We ran DFT (PBEsol) on NbTaN in No. 156 and found that its DOS near E_F (about ±0.2 eV) is 0.373 states/eV per atom and its average Fermi velocity is 6.498 10⁵ m/s.
We ran r2SCAN meta-GGA on Pd2Pt4GeSi2 in No. 71 (under uniaxial strain of +3% in the [010] direction) and found that its DOS near E_F (about ±0.2 eV) is 0.320 states/eV per atom, its energy relative to the unstrained structure is 5.632 meV atom⁻¹ and its σ (uniaxial, tension positive) is 3.647 GPa.
When sudburyite (PdSb) in P63/mmc is calculated with DFT (PBE), the DOS near E_F (about ±0.2 eV) is 0.475 states/eV per atom, the average Fermi velocity is 7.589 10⁵ m/s, the direction-averaged Drude plasma frequency is 6.656 eV, the Drude ħω_p (ab-plane component) is 6.750 eV, the c-axis Drude plasma frequency is 6.465 eV and the orientation-averaged ρλ product is 10.29 10⁻¹⁶ Ω m².
We ran WC on Bi2Se3 in R-3m and found that its DOS near E_F (about ±0.2 eV) is 0.252 states/eV per atom.
We ran r2SCAN+D3(BJ) on Sn2CdAu in No. 187 (under uniaxial strain of +2.4% in the [11-20] direction) and found that its DOS near E_F (about ±0.2 eV) is 0.439 states/eV per atom.
When CrNbCN in No. 156 (biaxially strained by +1% in the (11-20) plane) is calculated with r2SCAN meta-GGA, the DOS near E_F (about ±0.2 eV) is 0.176 states/eV per atom, the energy relative to the unstrained structure is 4.027 meV atom⁻¹ and the average in-plane stress (tensile positive) is 6.778 GPa.
When AgNiAl2 in No. 160 (using the Co2NiAg cell parameters) is calculated with vdW-DF-C09, the DOS near E_F (about ±0.2 eV) is 0.386 states/eV per atom and the average Fermi velocity is 6.046 10⁵ m/s.
When ZrMgH6 in No. 166 is calculated with DFT (PBEsol) (remark: doubtful), the DOS near E_F (about ±0.2 eV) is 0.043 states/eV per atom.
When Si7C in No. 215 (biaxially strained by +0.8% in the (111) plane) is calculated with optB88-vdW, the DOS near E_F (about ±0.2 eV) is 0.039 states/eV per atom.
We ran WC on TlSbPBr in No. 160 and found that its DOS near E_F (about ±0.2 eV) is 0.131 states/eV per atom.
When RhIrO4 in Cmmm (+3.38% shear strain between [100] and [001]) is calculated with LAK, the DOS near E_F (about ±0.2 eV) is 0.514 states/eV per atom.
We ran PW91 on Al2CoTi in No. 225 (using the FeCoAl2 cell parameters) and found that its DOS near E_F (about ±0.2 eV) is 0.993 states/eV per atom, its average Fermi velocity is 1.744 10⁵ m/s, its spin polarisation near the Fermi level is 83.67 % and its max. atomic spin moment m_s is 0.619 μB.
When PtAl4 in C2/m (at 10 GPa) is calculated with rev-vdW-DF2, the DOS near E_F (about ±0.2 eV) is 0.309 states/eV per atom.
We ran LAK on AgAu in No. 221 and found that its DOS near E_F (about ±0.2 eV) is 0.249 states/eV per atom.
When CsCl-type PdAl (under uniaxial strain of +0.8% in the [110] direction) is calculated with DFT (PBEsol), the DOS near E_F (about ±0.2 eV) is 0.316 states/eV per atom, the energy relative to the unstrained structure is 0.340 meV atom⁻¹ and the σ (uniaxial, tension positive) is 1.109 GPa.
We ran DFT (PBE) on MoTiNiAl6 in P2 (at 7.5 GPa) and found that its DOS near E_F (about ±0.2 eV) is 0.576 states/eV per atom.
When moncheite (PtTe2) is calculated with r2SCAN meta-GGA, the DOS near E_F (about ±0.2 eV) is 0.396 states/eV per atom and the average Fermi velocity is 5.978 10⁵ m/s.
When NiCo2Si6 in No. 139 (biaxially strained by +2% in the (001) plane) is calculated with DFT (PBE), the DOS near E_F (about ±0.2 eV) is 0.248 states/eV per atom.
We ran r2SCAN meta-GGA on TiMnGa2 in Cmmm and found that its DOS near E_F (about ±0.2 eV) is 0.553 states/eV per atom, its spin polarisation near the Fermi level is 8.36 % and its max. atomic spin moment m_s is 3.196 μB.
We ran DFT (PBEsol) on SnCdS2 in P4mm (remark: doubtful) and found that its DOS near E_F (about ±0.2 eV) is 0.145 states/eV per atom.
When KIn2CSb in P4mm (+1.5% biaxial strain in the (001) plane) is calculated with DFT-LDA (remark: doubtful), the DOS near E_F (about ±0.2 eV) is 0.331 states/eV per atom.
When Cr2N in No. 162 (using the Ta2N cell parameters) is calculated with DFT-LDA, the DOS near E_F (about ±0.2 eV) is 1.355 states/eV per atom, the spin polarisation near the Fermi level is 19.63 % and the max. atomic spin moment m_s is 0.364 μB.
We ran optB88-vdW on orthorhombic MoB and found that its DOS near E_F (about ±0.2 eV) is 0.454 states/eV per atom and its average Fermi velocity is 5.799 10⁵ m/s.
When SnCSi6 in R3m (+1% biaxial strain in the (0001) plane) is calculated with DFT (PBE) (remark: doubtful), the DOS near E_F (about ±0.2 eV) is 0.085 states/eV per atom.